First-principles data

Within DFT (r2SCAN), the Ag-N pair (Ag on Cu's site and interstitial N) in Cu [Fm-3m] (108-site supercell) (remark: not checked against measurements; only an order of magnitude, with no vibrational entropy) is found to have a base-10 logarithm of the mass-action constant for pair formation at 100 °C (dilute solution, concentrations per host atom) of 2.3 and a base-10 logarithm of the mass-action constant for pair formation at 400 °C (dilute solution, concentrations per host atom) of 1.9.